DFT results

compound, space group, theory, remark, result
Ta2Ni(110)/ZnSnF6(01-12) interface, -, r2SCAN+rVV10, this method failed a lab check: work of separation, W_sep 2.84 J/m2
I41md NbAs(103) on R-3m Ba3As2O8(01-12), -, r2SCAN+rVV10, this method failed a lab check: work of separation, W_sep 0.770 J/m2
AgZr4, No. 139, r²SCAN, -, theoretical density 7.15 g cm⁻³; energy relative to competing phases 30 meV atom⁻¹; cohesive energy per atom 5.15 eV/atom; N(EF) 0.79 per eV per atom
Ni16MgCa2(11-23) surface, No. 160, r²SCAN, -, surface energy γ 1.81 J/m2